Computed values

LDA gives SrCoNi₂ in R-3m a density of states within about 0.2 eV of the Fermi level of 1.273 states/eV per atom, a mean Fermi velocity of 1.967 10⁵ m/s, a spin polarisation near the Fermi level of -49.28 % and a largest spin moment on one atom of 1.343 μB.

PET-MAD-S 1.6 (machine-learned potential) predicts that BaSrMgS₂Br₂ in Cmcm has a bulk modulus of 40 GPa.

r²SCAN+SOC gives a (100)-oriented BaMgAg surface in P4/nmm (7.0 Å film) (remark: doubtful) a density of states within about 0.2 eV of the Fermi level of 0.818 states/eV per atom.

HSE06 gives U₄SbPN₄ in Cmmm (remark: doubtful: it includes the strain energy of another functional's geometry) a formation energy of -1.54 eV/atom.

r2SCAN predicts that substitutional lead on the gallium site in Sr₂ScGaO₅ in Cm (1 in 4) has a net spin moment of the cell of 1 μB and a largest spin moment on one atom of 0.182 μB.

r²SCAN+SOC predicts that Pb substituting for Ga (4-fold site) in In4Ga2N5As in P1 (1 in 4) (remark: doubtful: it includes the strain energy of another functional's geometry) has a substitution energy of 1.75 eV.

PBEsol predicts that Mg substituting for Ti in ZrTi6Sb6 in P6/mmm (1 in 12) has a substitution energy of 1.28 eV.

optPBE-vdW predicts that Nb₄Ru₈LiIn₃ in Pm-3m has a formation energy of -0.20 eV/atom.

HSE06 gives Cs2TlVSe4 in I-42m a formation energy of -1.00 eV/atom.

LDA gives the (101) surface of La2Sc4Ge3O2 in I4/mmm (12.6 Å film) a density of states within about 0.2 eV of the Fermi level of 0.677 states/eV per atom.

vdW-DF2 predicts that a neutral lanthanum-on-zinc antisite defect (site 3 of 3) in La₂CuZn₄Al₃ in P-4m2 (30-atom cell, from the pure elements) (remark: doubtful: it includes the strain energy of another functional's geometry) has a formation energy of 2.40 eV.

mBEEF predicts that substitutional germanium on the gallium site in Cu₂MnGaSe₄ in I-42m (1 in 4) has a density of states within about 0.4 eV of the Fermi level of 0.343 states/eV per atom, a spin polarisation near the Fermi level of 60.63 %, a net spin moment of the cell of 17 μB and a largest spin moment on one atom of 4.242 μB.

mBEEF predicts that a neutral In vacancy in SrCaPd4In2 in P-6m2 (32-atom cell, from the pure elements) (remark: doubtful: it includes the strain energy of another functional's geometry) has a formation energy of 2.38 eV.

PET-OMAD-S (machine-learned potential) gives a (010)-oriented Mg₂ZrIr₃ surface in Cmmm (6.7 Å film) a surface energy of 2.23 J/m2.

PET-OMat-S (machine-learned potential) gives a neutral aluminum-on-phosphorus antisite defect (site 1 of 3) in Ga₆Al₂P₃As₅ in Pm (32-atom cell, from the pure elements) a formation energy of 2.47 eV.

PET-OMat-S (machine-learned potential) gives substitutional nitrogen on the sulfur site (site 3 of 5) in NbW₃S₅Te₃ in P3m1 (1 in 15) (remark: doubtful: it includes the strain energy of another functional's geometry) a substitution energy of 1.88 eV.

r²SCAN+D3(BJ) gives substitutional phosphorus on the tellurium site (site 1 of 4) in PtSTe in Pm (1 in 8) a lattice constant a of 6.548 Å, a lattice constant b of 3.778 Å, a lattice constant c of 10.09 Å, a mean distance from the doped site to its 3 nearest neighbours of 2.423 Å and a change in volume per atom of -4.766 %.

r²SCAN+rVV10 gives vanadium(IV) telluride in R3m (remark: doubtful: it includes the strain energy of another functional's geometry) a formation energy of -0.40 eV/atom.

PBEsol gives a neutral aluminum-on-arsenic antisite defect in B3 aluminium arsenide (32-atom cell) (remark: doubtful: the cell isn't fully relaxed) a net spin moment of the cell of 0.889 μB and a largest spin moment on one atom of 0.073 μB.

r2SCAN gives a neutral gallium vacancy (site 1 of 6) in Ga₆N₄PAs in P3m1 (36-atom cell, from the pure elements) a formation energy of 4.89 eV.

HSE06+D3 predicts that a 2D sheet of Pt₂S₃Se in P2/m (2 layers) has an electron affinity of 4.54 eV.

PBEsol predicts that a neutral boron interstitial defect in WMo₂Ru₅ in Fmm2 (32-atom cell) has a density of states within about 0.4 eV of the Fermi level of 0.788 states/eV per atom.

PBEsol gives IrPTe in P2₁/c (remark: doubtful) a mean electronic relative permittivity of 18.69 and a long-wavelength refractive index (mean over directions) of 4.324.

PBEsol+SOC gives a (110)-oriented Tl₂ReCl₂Br₄ surface in C2/m (5.7 Å film) (remark: not the ground state; doubtful: it includes the strain energy of another functional's geometry) a surface energy of 0.03 J/m2.